Computed values

Calculations on a neutral Cr atom interacting with a neutral Br atom in vacuum (different orbitals for different spins, lowest state found) with scalar-relativistic CCSD(T) (remark: unlike r2SCAN's) yield a net number of unpaired spins (1.2 Å apart) of 3, a net number of unpaired spins (1.3 Å apart) of 3 and a net number of unpaired spins (1.4 Å apart) of 3.
Calculations on a neutral H atom interacting with a neutral Ne atom in vacuum (different orbitals for different spins, lowest state found) with scalar-relativistic r2SCAN yield a net number of unpaired spins (0.6 Å apart) of 1, a net number of unpaired spins (0.7 Å apart) of 1, a net number of unpaired spins (0.8 Å apart) of 1, a net number of unpaired spins (0.9 Å apart) of 1, a net number of unpaired spins (1 Å apart) of 1 and a net number of unpaired spins (1.1 Å apart) of 1.
Calculations on a neutral Ar atom interacting with a neutral Lu atom in vacuum (different orbitals for different spins, lowest state found) with scalar-relativistic r2SCAN yield a net number of unpaired spins (1.3 Å apart) of 1, a net number of unpaired spins (1.4 Å apart) of 1, a net number of unpaired spins (1.5 Å apart) of 1, a net number of unpaired spins (1.6 Å apart) of 1, a net number of unpaired spins (1.8 Å apart) of 1 and a net number of unpaired spins (2 Å apart) of 1.
With scalar-relativistic CCSD(T), we obtain for a neutral N atom interacting with a neutral La atom in vacuum (different orbitals for different spins, lowest state found) (remark: unlike r2SCAN's) a net number of unpaired spins (0.8 Å apart) of 0.00.
Calculations on an isolated Ca⁰–Ca⁰ atom pair (different orbitals for different spins, lowest state found) with scalar-relativistic ωB97M-V (remark: unlike r2SCAN's) yield a net number of unpaired spins (0.25 Å apart) of 0.00, a net number of unpaired spins (0.35 Å apart) of 0.00 and a net number of unpaired spins (2.8 Å apart) of 2.
With scalar-relativistic r2SCAN, we obtain for a neutral Os atom interacting with a neutral Au atom in vacuum (different orbitals for different spins, lowest state found) a net number of unpaired spins (1.6 Å apart) of 3, a net number of unpaired spins (1.8 Å apart) of 3, a net number of unpaired spins (2 Å apart) of 5, a net number of unpaired spins (2.2 Å apart) of 5 and a net number of unpaired spins (2.4 Å apart) of 5.
With scalar-relativistic LDA, we obtain for a neutral Nb atom interacting with a neutral Pd atom in vacuum (different orbitals for different spins, lowest state found) (remark: unlike r2SCAN's) a net number of unpaired spins (0.5 Å apart) of 3.
With scalar-relativistic r2SCAN, we obtain for a neutral Cr atom interacting with a neutral Hf atom in vacuum (different orbitals for different spins, lowest state found) (remark: spin-contaminated, so the true ground state's may differ) a net number of unpaired spins (1.8 Å apart) of 2 and a net number of unpaired spins (2 Å apart) of 4.